{"compound": "monoclinic CoMnP₂O₈", "space_group": "P2₁/m", "method": "r2SCAN+U", "√⟨u²⟩ per Cartesian component for Co at 0 K [Å]": 0.039, "√⟨u²⟩ per Cartesian component for Mn at 0 K [Å]": 0.040, "√⟨u²⟩ per Cartesian component for P at 0 K [Å]": 0.040, "√⟨u²⟩ per Cartesian component for O at 0 K [Å]": 0.056}
{"compound": "orthorhombic Ga₂Rh₂Sr", "space_group": "Fddd", "method": "r2SCAN+SOC", "remark": "The undoped crystal's own electrons and holes change the coefficient by 10 μV/K or more up to 10¹⁹ per cm³ at 300 K, up to 10²⁰ at 600 K and up to 10²¹ at 900 K, and the second set's often at heavier doping and lower temperature too. Those values, of which some even have their sign reversed, hang on the gap, and on giving electrons and holes the same relaxation time. HSE06 gives these bands a gap of 0.05 eV", "intrinsic electrical conductivity in the a direction divided by the relaxation time at 300 K [×10¹⁸ per Ω m s]": 0.99, "intrinsic electrical conductivity in the a direction divided by the relaxation time at 600 K [×10¹⁸ per Ω m s]": 7.1, "intrinsic electrical conductivity in the a direction divided by the relaxation time at 900 K [×10¹⁸ per Ω m s]": 18, "intrinsic electrical conductivity in the b direction divided by the relaxation time at 300 K [×10¹⁸ per Ω m s]": 2.4, "intrinsic electrical conductivity in the b direction divided by the relaxation time at 600 K [×10¹⁸ per Ω m s]": 8.7, "intrinsic electrical conductivity in the b direction divided by the relaxation time at 900 K [×10¹⁸ per Ω m s]": 19}
{"compound": "monoclinic In₂CaSr₂As₄", "space_group": "C2/m", "method": "r2SCAN+SOC", "remark": "The undoped crystal's own electrons and holes change the coefficient by 10 μV/K or more up to 10¹⁸ per cm³ at 600 K and up to 10¹⁹ at 900 K, and the second set's often at heavier doping and lower temperature too. Those values, of which some even have their sign reversed, hang on the gap, and on giving electrons and holes the same relaxation time. r2SCAN usually makes a gap too narrow. HSE06 gives these bands a gap of 0.73 eV", "S (undoped, highest-σ direction, 300 K) [uV/K]": -810, "S (undoped, highest-σ direction, 600 K) [uV/K]": -486, "S (undoped, highest-σ direction, 900 K) [uV/K]": -373, "Seebeck coeff. (intrinsic, 2nd most conductive direction, 300 K) [uV/K]": 171, "Seebeck coeff. (intrinsic, 2nd most conductive direction, 600 K) [uV/K]": 173, "Seebeck coeff. (intrinsic, 2nd most conductive direction, 900 K) [uV/K]": 190}
{"compound": "tetragonal PtS", "space_group": "P4₂/m", "system": "electron carriers", "method": "r2SCAN+SOC", "remark": "The undoped crystal's own electrons and holes change the coefficient by 10 μV/K or more up to 10¹⁹ per cm³ at 600 K and up to 10²⁰ at 900 K, and the second set's often at heavier doping and lower temperature too. Those values hang on the gap, and on giving electrons and holes the same relaxation time. r2SCAN usually makes a gap too narrow. HSE06 gives these bands a gap of 1.19 eV", "300 K Seebeck coefficient when doped to 1e+18 carriers per cubic centimeter [uV/K]": -471, "300 K Seebeck coefficient when doped to 1e+19 carriers per cubic centimeter [uV/K]": -275, "300 K Seebeck coefficient when doped to 1e+20 carriers per cubic centimeter [uV/K]": -99, "300 K Seebeck coefficient when doped to 1e+21 carriers per cubic centimeter [uV/K]": -43}
{"compound": "HoNiBi", "space_group": "F-43m", "system": "at 300 K", "method": "r2SCAN meta-GGA", "frequency at 50% cumulative lattice thermal conductivity [cm^-1]": 67, "frequency at 90% cumulative lattice thermal conductivity [cm^-1]": 119}
{"compound": "orthorhombic Ag₃LiO₂", "space_group": "Ibam", "system": "absolute temperature 300 K", "method": "r2SCAN meta-GGA", "frequency at 50% cumulative lattice thermal conductivity [cm^-1]": 55, "frequency at 90% cumulative lattice thermal conductivity [cm^-1]": 151}
{"compound": "orthorhombic Sm₂BaO₄", "space_group": "Pnma", "method": "r2SCAN meta-GGA", "first moment of the normalized barium partial phonon density of states [cm^-1]": 106, "first moment of the normalized samarium partial phonon density of states [cm^-1]": 140, "first moment of the normalized oxygen partial phonon density of states [cm^-1]": 345}
{"compound": "rhombohedral In₄HgAs₄Se", "space_group": "R3m", "system": "absolute temperature 600 K", "method": "r2SCAN+rVV10", "κph ∥ a [W/(m K)]": 1.5, "LTC along the b-axis [W/(m K)]": 1.5, "phonon thermal conductivity parallel to c [W/(m K)]": 0.57}
{"compound": "orthorhombic HfMgN₂", "space_group": "Pnma", "method": "HSE06 hybrid DFT", "ε∞": 5.49, "RI": 2.34, "double refraction": 0.194, "electronic zero-frequency reflectivity R(0)": 0.161, "electronic polarisability [Å³ per formula unit]": 7.43}
{"compound": "orthorhombic Al₂NiSc", "space_group": "Cmcm", "method": "r2SCAN meta-GGA", "a-axis plasma energy [eV]": 4.9, "Drude plasma frequency along b [eV]": 4.0, "plasma frequency ωp along c [eV]": 3.1}
{"compound": "monoclinic MnNiBi₂O₆", "space_group": "C2/c", "method": "r2SCAN+U", "√⟨u²⟩ per Cartesian component for Bi at 0 K [Å]": 0.032, "√⟨u²⟩ per Cartesian component for Ni at 0 K [Å]": 0.038, "√⟨u²⟩ per Cartesian component for Mn at 0 K [Å]": 0.034, "√⟨u²⟩ per Cartesian component for O at 0 K [Å]": 0.057}
{"compound": "Zn2GeO4", "space_group": "P4122", "system": "electrons", "method": "r2SCAN+SOC", "900 K Seebeck coefficient when doped to 1e+18 carriers per cubic centimeter [uV/K]": -467, "900 K Seebeck coefficient when doped to 1e+19 carriers per cubic centimeter [uV/K]": -273, "900 K Seebeck coefficient when doped to 1e+20 carriers per cubic centimeter [uV/K]": -108}
{"compound": "tetragonal Au₂HgF₈", "space_group": "P4/mcc", "method": "r2SCAN meta-GGA", "rms displacement of Hg along c at 298 K [Å]": 0.102, "square root of the mean-square displacement (MSD) of Hg along an axis normal to c at 298 K [Å]": 0.115, "rms displacement of Au along c at 298 K [Å]": 0.118, "square root of the mean-square displacement (MSD) of Au along an axis normal to c at 298 K [Å]": 0.109, "rms displacement of F along c at 298 K [Å]": 0.158, "square root of the mean-square displacement (MSD) of F along an axis normal to c at 298 K [Å]": 0.150}
{"compound": "Ba2AgAs", "space_group": "Fm-3m", "method": "r2SCAN+rVV10", "phonon cutoff frequency [cm^-1]": 140, "highest long-wavelength LO phonon frequency ωLO [cm^-1]": 140, "mean vibrational frequency [cm^-1]": 77, "Debye temperature from the mean phonon frequency [K]": 148, "width of the largest phonon bandgap [cm^-1]": 0, "zero-point energy (ZPE) [meV/atom]": 14.4}
{"compound": "cubic Pd₆Ca₅Ge₆", "space_group": "Im-3m", "method": "r2SCAN meta-GGA", "λ": 0.25, "percentage of the electron-phonon coupling constant λ from the three lowest branches [%]": 5, "critical temperature for superconductivity [K]": 0.00, "Tc^aniso [K]": 0.00, "electronic specific heat coefficient γ including electron-phonon enhancement [mJ/(K² mol of formula units)]": 14, "Fermi-level density of states g(EF) summed over spin [per eV per atom]": 0.29}
{"compound": "cubic AlRhFeTi", "space_group": "F-43m", "system": "p-type transport", "method": "HSE06+SOC", "peak relaxation-time-normalized power factor at 300 K [×10¹⁰ W/(m K² s)]": 9.2, "peak relaxation-time-normalized power factor at 600 K [×10¹⁰ W/(m K² s)]": 26, "peak relaxation-time-normalized power factor at 900 K [×10¹⁰ W/(m K² s)]": 54}